Computed values

With PET-OMat-S (machine-learned potential), we obtain for Cu3S2Te2V [Cmm2] a bulk modulus of 39 GPa.
Calculations on La2Li3Ru [R-3m] with SevenNet-0 (machine-learned potential) (remark: doubtful: the cell is unstable against strain in DFT) yield a bulk modulus of 56 GPa.
Calculations on Pd2Rb4S3Se [Cm] with HSE06 hybrid DFT yield a bulk modulus of 32 GPa.
With MACE-MPA-0 (machine-learned potential), we obtain for AgHfTi [P4/nmm] a bulk modulus of 108 GPa.
With PET-OMat-S (machine-learned potential), we obtain for Ca2CuNPt [P4/mmm] a bulk modulus of 81 GPa.
Calculations on CdHf10Zn [I4/mmm] with PET-OMat-S (machine-learned potential) yield a bulk modulus of 96 GPa.
With SevenNet-0 (machine-learned potential), we obtain for CaGa3La2 [P4/mmm] a bulk modulus of 44 GPa.
With SevenNet-0+D3(BJ) (machine-learned potential), we obtain for Al4As2PSb [I-4] a bulk modulus of 76 GPa.
With GGA-PBEsol, we obtain for NbTaV [I4mm] a bulk modulus of 193 GPa.
With GGA-PBEsol, we obtain for AlGa2InSe6 [Cm] a bulk modulus of 56 GPa.
Calculations on Cu2ZnBr4 [I-42m] with MACE-MPA-0+D3(BJ) (machine-learned potential) yield a bulk modulus of 23 GPa.
With GGA-PBEsol, we obtain for BaH2Pt [R-3m] (remark: doubtful: it relaxed to a cell whose proportions differ from the given one's by over 8%) a bulk modulus of 33 GPa.
Calculations on BeS2Zn [Pmc2_1] with GGA-PBEsol yield a bulk modulus of 87 GPa.
Calculations on Au5Ni [P4/mmm] with PET-OMat-S (machine-learned potential) yield a bulk modulus of 142 GPa.
Calculations on Ta3V2 [I4/mmm] with HSE06 hybrid DFT yield a bulk modulus of 200 GPa.
With PET-OMAD-S (machine-learned potential), we obtain for TaVC2 [Pmmn] a bulk modulus of 289 GPa.
Calculations on AgZn4Al2 [C2/m] with PET-OMAD-S (machine-learned potential) yield a bulk modulus of 75 GPa.
Calculations on AlGa3Sr2 [Cm] with GGA-PBEsol yield a bulk modulus of 48 GPa.
Calculations on AlAs2In5Sb4 [P3m1] with GGA-PBEsol yield a bulk modulus of 47 GPa.
With GGA-PBEsol, we obtain for YRuO3 [Pnma] a bulk modulus of 208 GPa.
With GGA-PBEsol, we obtain for Ag5Rb [P6/mmm] a bulk modulus of 63 GPa.
With GGA-PBEsol, we obtain for Ga2GeMgN4 [I-4] a bulk modulus of 173 GPa.
With GGA-PBEsol, we obtain for Cd3Hg3S2Se4 [P1] a bulk modulus of 54 GPa.
With GGA-PBEsol, we obtain for CdPb3Se3Te [R3m] a bulk modulus of 27 GPa.
Calculations on Cs3HO4Te [P-43m] with MACE-MPA-0 (machine-learned potential) yield a bulk modulus of 18 GPa.
Calculations on NbPtTa [Fmmm] with GGA-PBEsol yield a bulk modulus of 241 GPa.
With PET-OMat-S (machine-learned potential), we obtain for GePTe2Y4 [P2/m] a bulk modulus of 65 GPa.
With PET-MAD-S 1.6 (machine-learned potential), we obtain for BaS5Sr4 [I4/mmm] a bulk modulus of 51 GPa.
Calculations on TaTiW6 [Cmmm] with GGA-PBEsol yield a bulk modulus of 280 GPa.
With SevenNet-l3i5 (machine-learned potential), we obtain for AlIn5P4Sb2 [P3m1] a bulk modulus of 50 GPa.
Calculations on GaOPS3 [P1] with GGA-PBEsol yield a bulk modulus of 26 GPa.
Calculations on CoEuMoP2 [I-4m2] with r2SCAN meta-GGA (remark: doubtful: it relaxed to a cell whose proportions differ from the given one's by over 8%) yield a bulk modulus of 78 GPa.